r²SCAN+rVV10 gives LiIn₃Bi (Cm) a planar-surface α_s of 26 %, a localised surface plasmon Q factor (−ε_1/ε_2) for 532 nm light of 0.83, a reflectivity at 532 nm of 73 %, a visible light transmission (VLT) at 10 nm film thickness of 15 %, a polarization contrast in reflectance at 532 nm of 5 points and a principal plasma energy ratio ħω_p,mid/ħω_p,max of 0.97.

r²SCAN+D4 gives Te₂SO₇ (Pmn2₁) a low-frequency dielectric constant of 15.

DFT-r2SCAN predicts that La3Pt2Si (Cmcm) has a volumetric mass density of 8.94 g/cc, a decomposition energy (negative if stable) of 36 meV atom⁻¹, an atomization energy per atom of 5.72 eV per atom and a density of states at the Fermi level of 0.63 per eV per atom.

phonons alone in PBEsol, at 300 K, with spin-orbit coupling predicts that LiPtH (P4/mmm) has a ρ_ph(300 K) with SOC of 3.10 micro-ohm cm and an electron mean free path λ at room temperature (with SOC) of 26.5 nm.